Simulation summary

compound & system & functional & remark & result \\
\hline
clean (010) surface of β-Ga2O3 & surface Ga atom (bonded to 5 O; 1.8 Å below the adsorbate-free surface's top heavy atom) beside reacted SiH2Cl2 (split into SiH2 (on O) and 2 × Cl (on Ga)), areal coverage of 0.73 per square nanometer & HSE06 ΔSCF on r2SCAN+rVV10 geometries & its lab check passed, but had no case like this; the surface is metastable, as it has a lower form; other products may be lower & core-level Ga 2p3/2 binding-energy shift (relative to the substrate's own line) 0.74 eV \\
clean GaN(10-10) surface & surface Ga atom (bonded to 3 N, and to O of the adsorbate; level with the adsorbate-free surface's top heavy atom) beside intact adsorbed O2, areal coverage of 1.01 per square nanometer & r2SCAN ΔSCF on r2SCAN+rVV10 geometries & its lab check passed, but had no case like this & core-level Ga 2p3/2 binding-energy shift (relative to the substrate's own line) 0.48 eV; initial-state part of the Ga 2p3/2 shift (relative to the substrate's own line) 0.11 eV; final-state (screening) part of the Ga 2p3/2 shift (relative to the substrate's own line) 0.37 eV \\
clean In0.5Ga0.5As(110) surface & surface Ga atom (bonded to 3 As, and to O of the adsorbate; 0.6 Å below the adsorbate-free surface's top heavy atom) beside intact adsorbed MeOH, areal coverage of 0.69 per square nanometer & HSE06 ΔSCF on r2SCAN+rVV10 geometries & its lab check passed, but had no case like this; the alloy is an ordered stand-in & core-level Ga 2p3/2 binding-energy shift (relative to the substrate's own line) 0.15 eV \\
amorphous InGaZnO4 bearing 6.9 OH groups per square nanometer & surface Ga atom (bonded to 4 O, and to O of the adsorbate; 1.0 Å below the adsorbate-free surface's top heavy atom) beside the adsorbed product of the step O-Ti(OiPr)3* + H2O → O-Ti(OH)(OiPr)2* + iPrOH (earlier: Ti(OiPr)4 binds at O-H and loses OiPr as iPrOH), areal coverage of 0.86 per square nanometer & r2SCAN ΔSCF on r2SCAN+rVV10 geometries & its lab check passed, but had no case like this; one small patch, and a learned potential made the glass; the surface is metastable, as it has a lower form; the product may have lower forms & core-level Ga 2p3/2 binding-energy shift (relative to the substrate's own line) 0.30 eV; initial-state part of the Ga 2p3/2 shift (relative to the substrate's own line) -0.07 eV; final-state (screening) part of the Ga 2p3/2 shift (relative to the substrate's own line) 0.37 eV \\